Computed values

According to r2SCAN, a (001) slab of rutile germanium oxide (7.3 Å film) has an E_vac − E_CBM of 6.05 eV.
According to r2SCAN+D3(BJ), a sheet of trigonal ordered GaSe0.5S0.5 [P3m1, #156] (1 layer) (remark: doubtful) has an E_vac − E_CBM of 3.67 eV.
According to PBEsol, the (001) surface of rock-salt RbF [Fm-3m] (14.4 Å film) has an E_vac − E_CBM of 0.73 eV.
In experiments on ZrO2 (phase not stated), the electron affinity is 2.5 eV. According to HSE06@PBE, a (001) slab of rutile-type zirconium oxide (8.1 Å film) has an E_vac − E_CBM of 1.42 eV.
According to r2SCAN, a (11-20) slab of rhombohedral ordered Cd0.5Zn0.5O [R3m, #160] (3.4 Å film) has an E_vac − E_CBM of 3.71 eV.
According to PBE+D3, a (11-20) slab of trigonal ordered In0.5Al0.5N [P3m1, #156] (5.0 Å film) has an E_vac − E_CBM of 4.36 eV.
According to PBEsol, a (010) slab of orthorhombic In5NP3As [Imm2, #44] (4.1 Å film) has an E_vac − E_CBM of 4.50 eV.
According to PBE, the (100) surface of BaCO3 [C2/m] (6.7 Å film) has an E_vac − E_CBM of 1.48 eV.
According to PBEsol, a (001) slab of orthorhombic ordered Si0.5Ge0.5 [Pmma, #51] (5.6 Å film, hydrogen-capped) has an E_vac − E_CBM of 3.44 eV.
At the LDA level, a (100) slab of tetragonal Si3CGe2 [I-4m2, #119] (3.6 Å film) shows an E_vac − E_CBM of 4.29 eV.
As measured, V2O5 (Pmmn) has an electron affinity of 6.46 eV. According to LDA+U, a sheet of alpha-vanadia [Pmmn, #59] (2 layers) has an E_vac − E_CBM of 6.71 eV.
As measured, the (110) surface of AlSb (F-43m) has an electron affinity of 3.65 eV (single crystal, (110) face, photoelectric threshold minus gap). At the PBEsol level, the (110) surface of AlSb [F-43m] (10.9 Å film) shows an E_vac − E_CBM of 4.43 eV.
At the PBE level, a (010) slab of monoclinic SnGeSeTe [Cm, #8] (6.3 Å film) shows an E_vac − E_CBM of 4.08 eV.
At the HSE06@PBE level, a (010) slab of orthorhombic ordered Ge0.5Si0.5O2 [P21212, #18] (9.4 Å film) shows an E_vac − E_CBM of 3.75 eV.
At the LDA level, a neutral W_S center (next to 3 W) in a sheet of MoW2S6 (27-atom cell) (remark: doubtful) shows an E_vac − E_CBM of 4.76 eV.
According to HSE06, a Hf_V center (site 2 of 2) in a sheet of MoV2O8 (1 in 6) (remark: doubtful) has an E_vac − E_CBM of 6.80 eV.
According to HSE06, a (001) film of barium chloride (BaCl2) (about 9 Å thick, with F for the outermost Cl) has an E_vac − E_CBM of 1.01 eV.
At the r2SCAN+D4 level, a sheet of rhombohedral ordered GaTe0.5Se0.5 [R3m, #160] (2 layers) (remark: doubtful) shows an E_vac − E_CBM of 3.66 eV.
According to PBEsol, the (100) surface of Zn5S3Te2 [C2] (4.5 Å film) has an E_vac − E_CBM of 3.76 eV.
According to LDA, a (001) slab of orthorhombic SnSc2O5 [Cmcm, #63] (10.4 Å film) has an E_vac − E_CBM of 2.47 eV.
Experimentally, InP (F-43m) has an electron affinity of 4.35 eV. At the PBE+D4 level, the (11-20) surface of wurtzite InP [P63mc] (6.3 Å film) shows an E_vac − E_CBM of 4.17 eV.
At the r2SCAN level, a sheet of orthorhombic ordered W0.5Mo0.5O3 [Pmc21, #26] (2 layers) (remark: doubtful) shows an E_vac − E_CBM of 6.98 eV.
Experimentally, SnO2 (P42/mnm) has an electron affinity of 4.8 eV. At the r2SCAN level, the (001) surface of alpha-PbO2-type SnO2 [Pbcn] (5.2 Å film) shows an E_vac − E_CBM of 6.14 eV.
Experiment gives In2O3 (Ia-3) an electron affinity of 4.5 eV. At the PBEsol level, the (0001) surface of corundum-type In2O3 [R-3c] (4.8 Å film) shows an E_vac − E_CBM of 4.41 eV.
According to HSE06@PBE, a (010) slab of monoclinic ordered Ga0.5Al0.5As [Cm, #8] (4.0 Å film) has an E_vac − E_CBM of 3.44 eV.
According to HSE06, a (11-20) slab of rhombohedral ordered PbS0.5Te0.5 [R-3m, #166] (4.4 Å film) has an E_vac − E_CBM of 3.09 eV.
At the r2SCAN+rVV10 level, a sheet of MnP2SnS6 [C2] (1 layer) shows an E_vac − E_CBM of 4.12 eV.
At the PBEsol level, a (100) slab of monoclinic GeSiN2O [P21, #4] (9.6 Å film) shows an E_vac − E_CBM of 3.90 eV.
As measured, SiO2 (amorphous) has an electron affinity of 0.9 eV (300 K, approximate). At the r2SCAN level, a (110) slab of orthorhombic tridymite (silicon dioxide) [C2221, #20] (4.4 Å film) shows an E_vac − E_CBM of 2.54 eV.
At the rev-vdW-DF2 level, a (100) slab of tetragonal MgBaSi [P4/nmm, #129] (4.6 Å film) shows an E_vac − E_CBM of 2.00 eV.
At the RPBE level, a (010) slab of monoclinic ordered Mg0.5Zn0.5O [C2/m, #12] (4.5 Å film) shows an E_vac − E_CBM of 3.51 eV.
At the PBE+D3(BJ) level, a sheet of HfZrP2Cl2 [Pm] (1 layer) (remark: doubtful) shows an E_vac − E_CBM of 4.57 eV.